Calculated properties

a 6-layer stack of MoS2 in AbA BcB CaC BcB CaC AbA stacking, sites lettered from the bottom, anions in capitals by HSE06 on r²SCAN+rVV10 geometries (remark: not checked against measurements) => valence band maximum relative to the vacuum above (at Γ) -5.812 eV, share of the valence band maximum on layer 1 from the bottom 2 %, share of the valence band maximum on layer 2 from the bottom 12 %, share of the valence band maximum on layer 3 from the bottom 27 %, share of the valence band maximum on layer 4 from the bottom 30 %, share of the valence band maximum on layer 5 from the bottom 23 %
bare (010)-oriented β-Ga2O3 surface, C atom (in C4H10AlO; bonded to 3 H and C; 2.6 Å above the adsorbate-free surface's top heavy atom) of reacted AlMe2(OiPr) (split into C4H10AlO (on Ga and O) and CH3 (on Ga)), surface concentration Γ = 0.73 nm⁻² by r²SCAN ΔSCF on r²SCAN+rVV10 geometries (remark: not checked against measurements; the surface is metastable, as it has a lower form; other products may be lower) => core-level C 1s binding-energy shift (relative to C bonded to 3 H and C in gaseous AlMe2(OiPr)) 0.02 eV, initial-state part of the C 1s shift (relative to C bonded to 3 H and C in gaseous AlMe2(OiPr)) 1.09 eV, final-state (screening) part of the C 1s shift (relative to C bonded to 3 H and C in gaseous AlMe2(OiPr)) -1.07 eV
CCHCHCHCHC adsorbed on Ir(111) precovered with 3.9 N per nm², 1.03 nm² cell by rev-vdW-DF2 (remark: the layer rearranges into a higher form than its reference, and a lower one may exist) => shortest bond from adsorbate C to surface Ir 2.00 Å, longest C-C bond length within the adsorbate 1.49 Å
hexagonal germania, Al–Al defect pair (Al_{Ge}–Al_{Ge}), charge -1, spin 1/2, about C1 symmetry, nucleus: Al with 4 O at 1.72 to 1.83 Å, part of the defect, 1.83 Å from the atom with the most spin, mean of 2 alike by DD-PBE0 on HSE06 geometries (remark: the isotropic part lacks core polarization) => isotropic ²⁷Al hyperfine coupling a -25.1 MHz, axial ²⁷Al hyperfine coupling b (A∥ = a + 2b) 1.22 MHz
conversion of [Zn(H2O)6]²⁺ to dissolved [Zn(C5H7NO4)(H2O)3] in water with uptake of one C5H7NO4²⁻ and loss of 3 H2O, ligand, in any protonation state: L-glutamate by PBE0-D3(BJ)/SMD//B3LYP-D4 with no outer waters (remark: the same calculation in ωB97M-V/SMD missed its lab check; the method's mean absolute error on like measurements is 10.0 log units) => log10 of the binding constant at 25 °C 18.7
(2×1)-O phase on Mo(110), with half a monolayer of O in threefold hollow sites, one impact of a neutral 25 eV Ar atom, θ = 0°, impact point 0.1 Å from the topmost atom, O, trajectory 0.10 Å from O sitting 1.1 Å above the top and 1.65 Å from top-level Mo, T = 0 K by r²SCAN molecular dynamics (remark: one trajectory, not a mean) => greatest depth of the Ar (below the host's highest atom, negative above it) -1.56 Å, closest approach of the projectile to any Mo atom 2.43 Å, closest approach of the projectile to any O atom 1.53 Å, greatest recoil energy of any of the slab's Mo atoms 7.43 eV, greatest recoil energy of any of the slab's O atoms 14.13 eV
bare m-ZrO2(001) surface, etch step CF3I(g) → CF3 (on 1 O and 1 Zr) + I (on 2 Zr), with the surface's O-Zr formed (CF3I breaking its C-I bond), 1.07 nm^2 surface supercell by transition-state theory on RPBE//r²SCAN+rVV10 (remark: not checked against measurements; the surface is metastable, as it has a lower form) => log10 of the rate of crossing the barrier in s⁻¹ (from the gas at 1 Torr, per free site, 25 °C) -35.2, log10 of the rate of crossing the barrier in s⁻¹ (from the gas at 1 Torr, per free site, 250 °C) -19.7, log10 of the rate of crossing the barrier in s⁻¹ (from the gas at 1 Torr, per free site, 600 °C) -11.2
the reaction cyclo[C(CH2CH3)CH2CH2CHCH]* → EtCpH* + H* on Al/Ru-terminated RuAl(110), EtCpH: 1-ethylcyclopentadiene by harmonic transition-state theory on r²SCAN+rVV10//rev-vdW-DF2 (remark: the same calculation in rev-vdW-DF2 missed its lab check on barriers; the slab's lower magnetic state isn't used) => log10 of the forward rate constant in s⁻¹ (200 °C) 11.7, log10 of the forward rate constant in s⁻¹ (300 °C) 11.9, log10 of the forward rate constant in s⁻¹ (400 °C) 12.1, log10 of the backward rate constant in s⁻¹ (300 °C, per site at unit coverages) 7.1
wurtzite GaN (space group P63mc), Mg on Ga's site next to Mg on Ga's site, in its lowest form at each charge by DD-r²SCAN (remark: the pair may not be bound; not checked against measurements) => relaxation volume (charge -2, Fermi level at the valence band top) 6.7 Å³, relaxation volume (charge -2, Fermi level at the conduction band bottom) -5.4 Å³, slope of the formation energy with tensile biaxial strain in the (001) plane (charge -2, Fermi level at the valence band top) -107 meV/%, slope of the formation energy with tensile strain under uniaxial stress along [100] (charge -2, Fermi level at the valence band top, minimum over orientations) -37 meV/%, slope of the formation energy with tensile strain under uniaxial stress along [100] (charge -2, Fermi level at the valence band top, maximum over orientations) -34 meV/%
HfO2 (polar orthorhombic, No. 29) doped with Sc and V on 6.25% and 6.25% of the cation sites respectively, σ = 0, Hf28Sc2V2O64 SQS (one configuration), homogeneous P reversal through P4_2/nmc by r²SCAN (remark: not checked against measurements; the tetragonal structure is distorted) => switching barrier 29.8 meV per formula unit, energy of the reversed state relative to the start, with the dopants left in place -0.8 meV per formula unit, spontaneous polarization (half the charge switched along c) 41.2 μC/cm²
Pt(MeCp)Me3 adsorbed on hydroxylated bixbyite In2O3(111), with 3.4 bridging OH per nm², molecularly adsorbed at 0.56 per nm² by rev-vdW-DF2//r²SCAN+rVV10 (remark: not checked against measurements) => adsorption energy (negative if bound) -0.77 eV
isolated Ag adatom on Ni(111) under 1.5% biaxial tensile strain by RPBE => distance to the nearest Ni atom (at its lowest site) 2.63 Å, height above the clean surface's outermost atom (at its lowest site) 2.16 Å, Bader charge (at its lowest site) 0.04 e, magnitude of its Hirshfeld spin moment (at its lowest site) 0.00 μB, energy in the hcp hollow less that in the fcc hollow 0.012 eV
a-Ga-Zn-O (cation ratio Ga:Zn = 2:1), Zn atom (with a share of the trapped electrons; neighbours O at 2.01, 2.10 and 2.11 Å; nearest metal Ga at 2.40 Å; 1.58 Å from the defect) at an O vacancy with one H 2.5 Å away (charge -1; as H on metal; the missing O was bonded to 2 Ga and 2 Zn; the metals nearest to the vacant site are Zn at 1.6 Å, Ga at 2.1 Å, Ga at 2.2 Å, Zn at 2.4 Å and Ga at 3.6 Å) by HSE06 on r²SCAN geometries (remark: such values missed their lab check; a learned potential made the glass; metals trap two of the electrons) => quadrupole coupling C_Q of ⁶⁷Zn 24.4 MHz, field-gradient asymmetry η 0.51
the transition state in the aqueous oxidation of the Si-H bond of Si(GeH3)3-H (a cluster model of SiGe) by H2O2 with HCl, 3 further explicit waters, etchant at 1 mol/L, its parts already together, one-step oxidation; at this point: Si-O forms, H-O forms, Si-H breaks, O-O breaks and H transfer by B3LYP-D4/C-PCM => Si-H distance (bond to the leaving group) 1.568 Å, magnitude of the imaginary frequency 776 cm-1, Si-O distance (forming bond) 2.975 Å, angle between the forming bond and the bond to the leaving group 8 degrees
p(2×2) buckled-dimer reconstruction of clean Si(100), band of the Hf-N stretch of N bonded to two C and Hf (mixed with the rock of CH3 bonded to C; 2 modes per cell) at the reacting site after the step Hf(NEtMe)4 → Hf(NEtMe)3* + NEtMe*, supercell cross-section 1.2 nm² by PBEsol (remark: not checked against measurements; the product may have lower forms) => infrared intensity (per cell, field normal to the surface) 6.1 km/mol
a-In-Ga-O (cation ratio In:Ga = 1:5), O atom (neighbours Ga at 1.83 Å (which has 4 O), Ga at 1.86 Å (4 O), In at 2.27 Å (5 O); 3.31 Å from the defect) at an O vacancy (charge 0; the missing O was bonded to 3 Ga; nearest metals Ga at 1.7 Å, Ga at 2.2 Å, Ga at 2.2 Å, Ga at 3.4 Å and Ga at 3.5 Å), broadened by 1 eV, energy scale aligned to the experimental peak of ZnO by r²SCAN with half a core hole (remark: not checked against measurements; a learned potential made the glass; includes a lasting rearrangement of the glass) => peak cross-section of the O K-edge absorption (1st of 4 peaks) 1.03 Mb, peak cross-section of the O K-edge absorption (2nd of 4 peaks) 1.00 Mb, peak cross-section of the O K-edge absorption (3rd of 4 peaks) 0.94 Mb, peak cross-section of the O K-edge absorption (4th of 4 peaks) 0.50 Mb
OsAl (space group Pm-3m), Fe migration by the vacancy mechanism, on Al's site, paired with a vacancy of Al by r²SCAN (remark: not checked against measurements; activation energies built on it missed their lab check) => migration barrier (in all three dimensions) 4.81 eV, top of the highest hop in which the guest moves (above the lowest guest-vacancy pair) 4.81 eV
Ti(CH3)Cl3 adsorbed on Al-terminated Al3Ti(110) precovered with 3.6 CH3CH(CH2)CH3 per nm², 1.4 nm² cell by r²SCAN+rVV10//rev-vdW-DF2 (remark: the same calculation in rev-vdW-DF2 missed its lab check on clean surfaces; it binds differently on the clean surface) => change in adsorption energy from the clean surface (positive if weaker) 1.78 eV
[Ru(H2PO4)3(H2O)3](aq), octahedral, doublet, ligand bound by 3 phosphoryl O, protonated at phosphoryl O ×6; ligand, in any protonation state: phosphate by ωB97M-V/SMD//B3LYP-D4 with no outer waters => intrinsic atomic orbital charge on Ru 1.37 e, mean intrinsic atomic orbital charge per H2PO4 ligand -0.65 e, mean intrinsic atomic orbital charge per water ligand 0.19 e, intrinsic atomic orbital charge on the most positive H 0.448 e, spin population on Ru 0.91
Rh(η4-C4H6)Cp/purge/O3/purge/H2/purge sequence for thermal ALD of Rh on Rh(100), doses: 10 Pa for 2 s then 100 Pa for 10 s then 100 Pa for 10 s, with 5 s purges by a mean-field microkinetic model on r²SCAN+rVV10//rev-vdW-DF2 (worse than guessing on published processes) (remark: this model missed its lab check; the precursor already loosens a ligand as it lands; the model has no sink for the precursor's carbon, so any that stays limits growth; saturation is unsure, as dense layers rebuild the surface; self-limited growth) => net Rh growth per cycle (200 °C) 3.1 atoms/nm², net Rh growth per cycle (300 °C) 2.1 atoms/nm², net Rh growth per cycle (400 °C) 1.8 atoms/nm²
Pca2₁ ZrO2 with 12.5% Tb on cation sites, compensated by vacancies on 3.12% of O sites, relaxed lattice parameters and positions (zero stress), one Zr28Tb4O62 SQS, no configurational averaging by HSE06 (remark: a more distorted form of the stress-free polar phase is lower) => mean static permittivity (at fixed strain) 25.5, static permittivity along the long axis a (at fixed strain) 20.6, static permittivity along b (at fixed strain) 25.7, static permittivity along the polar axis c (at fixed strain) 30.3
V_O carrying 2 extra H atoms near the Al2O3/In0.5Ga0.5As(110) heterointerface, interface 1: top In0.5Ga0.5As(110) face/a-Al2O3, site 0.3 Å into the Al2O3 by HSE06 (remark: one site in one model; includes a wider rearrangement of the stack; the carrier is trapped on other atoms nearby; not checked against measurements) => binding energy (positive if bound) relative to 2 free H atoms (charge +1 before and after) 2.95 eV
gaseous ZrPh(OMe)3, name: trimethoxo(phenyl)zirconium by ωB97M-V//ωB97X-D3(BJ) => change in the cation's energy on relaxing from the neutral's geometry (the cation is rearranged) -0.87 eV
a-Al2O3 on a-SiO2, O atom (bonded to 3 Si at 1.76 to 1.78 Å; 4.3 Å from the defect's centre; 3.0 Å into the amorphous SiO2 from the interface) at an O vacancy (charge +2; 4.8 Å into the amorphous SiO2 from the interface) in a stack by r²SCAN ΔSCF on HSE06 geometries (remark: atoms' shifts narrowly missed their lab check; one small model of the interface; atoms move off their sites) => core-level O 1s binding-energy shift (relative to the same atom without the defect) 2.65 eV